DFT results

| Crystal | Symmetry | System | Theory | Remark | Magnetization M [μB per atom] |
|---|---|---|---|---|---|
| platinum vanadium selenide (PtV₂Se₆) | C2/m | isolated sheet, 2-layer stack | HISS | - | 0.28 |
| WTi3O8 | Immm | - | HSE | - | 0.17 |
| Rh-Ni-Sn compound Rh₄Ni₃Sn | I4/mmm | - | GGA-PBEsol | doubtful | 0.18 |
| Fe-In compound Fe₃In | P6₃/mmc | (101̄0) slab, 9.3 Å thick film | SOGGA | - | 1.83 |
| Sc5Co4Ga | P4/mmm | (110) surface, 6.6 Å film | HSEsol | - | 0.29 |
| potassium osmium fluoride (KOsF₆) | R3̄ | (112̄0) slab, 11.3 Å thick film | r²SCAN | - | 0.38 |
| Fe-Co compound Fe₂Co | P3̄m1 | - | GGA-PBEsol | - | 2.28 |
| MgPt4Ni4 | I4/mmm | - | GGA-PBEsol | - | 0.22 |
| Mo-Co-Ni compound Mo₂CoNi | I4/mmm | - | r²SCAN | - | 0.27 |
| Ir-Co-Ga compound IrCo₂Ga | F4̄3m | (110) slab, 4.1 Å thick film | r²SCAN | - | 1.09 |
| Mn-Rh-Ga compound MnRh₃Ga₂ | P2/m | - | AM05 | - | 0.74 |
| scandium iron silicide (ScFe₄Si₂) | P4₂/mnm | - | r²SCAN | - | 0.97 |